Compound; Case; Functional; Remark; A_iso(⁶⁹Ga) [MHz]; Anisotropic part (A∥ − a_iso)/2 of the ⁶⁹Ga hyperfine interaction [MHz]
GaN; gallium vacancy adjacent to fluorine in an interstitial position, charge -1, spin 1/2, about C1 symmetry, nucleus: Ga with 4 N at 1.94 to 1.95 Å, 4.69 Å from the atom with the most spin; r2SCAN on HSE06 geometries; "rough, as it's sensitive to the k-mesh; the isotropic part lacks core polarization; in a test radical the isotropic part was over 25% off the all-electron value"; 10.6; 2.18